First-principles data

Q: What does DFT-PBEsol give for cadmium zinc selenide (Cd3Zn4Se7) [R3m, no. 160] (-1% biaxial strain in the (0001) plane)?
A: The frequency of the lowest Γ-point optical mode (negative values denote imaginary frequencies) is 21.00 1/cm.

Task: estimate the DFT-PBEsol result for ruthenium cobalt silicide (RuCo2Si3) [P4/mmm, no. 123].
Answer: elastic stiffness coefficient c33 444.8 GPa, elastic stiffness coefficient c44 74.21 GPa, νH 0.352, longitudinal sound speed in the polycrystalline material 6.912 km/s, polycrystalline transverse sound velocity 3.299 km/s and elastic-constant Debye temperature TD 495.3 K

Task: estimate the DFT-r2SCAN result for calcium barium titanium oxide (CaBaTi2O6) [Amm2, no. 38].
Answer: ΔEf -3.4 eV/atom

Q: What does PBEsol+SOC give for the Ta-Ir compound TaIr [P4/mmm, no. 123] (remark: doubtful: it includes the strain energy of another functional's geometry)?
A: The ΔEf is -0.6 eV/atom.

Q: What does DFT-HSE06 give for Mg2Zn3SSe4 [Cm]?
A: The ΔEf is -1.1 eV/atom.

Task: estimate the DFT-PBEsol result for MgYSn2 [P4/mmm].
Answer: density of states N(E) averaged over approximately EF ± 0.2 eV 0.468 states/eV per atom, mean Fermi speed 6.899 10⁵ m/s, GH 26.37 GPa, polycrystalline Young's modulus (Hill) 69.20 GPa, elastic stiffness coefficient c11 81.29 GPa and elastic stiffness coefficient c12 52.25 GPa

Task: estimate the DFT-PBEsol result for scandium tantalum boride (ScTaB2) [Amm2, no. 38] (remark: without LO-TO splitting).
Answer: highest-frequency Γ mode without LO–TO splitting 718 1/cm

Q: What does MACE-MPA-0 (machine-learned potential) give for barium zinc germanide (BaZnGe) [P6_3/mmc, no. 194] (+0.8% biaxial strain in the (0001) plane)?
A: The elastic strain energy is 1.014 meV atom⁻¹ and the average in-plane stress (tensile positive) is 0.702 GPa.